First-principles data

Q: What does PBEsol give for a neutral missing Ag atom in AgCuIn₄ (No. 97) (24-atom cell, from the pure elements)?
A: The ΔE_f is 0.45 eV.

Q: What does optB88-vdW give for a neutral missing In atom in YSc₂InN₄ (No. 12) (32-atom cell, from the pure elements) (remark: doubtful: it includes the strain energy of another functional's geometry)?
A: The ΔE_f is 4.13 eV.

Task: estimate the PBE result for a neutral missing Si atom (site 5 of 5) in ordered Ge₀.₃₇₅Si₀.₆₂₅ (No. 8) (32-atom cell, Ge-rich) (remark: doubtful: it includes the strain energy of another functional's geometry).
Answer: ΔE_f 2.33 eV

Q: What does MACE-MPA-0 (machine-learned potential) give for a neutral As-on-P antisite (site 3 of 4) in In₃Ga₂P₄As (No. 8) (30-atom cell, from the pure elements)?
A: The ΔE_f is 0.11 eV.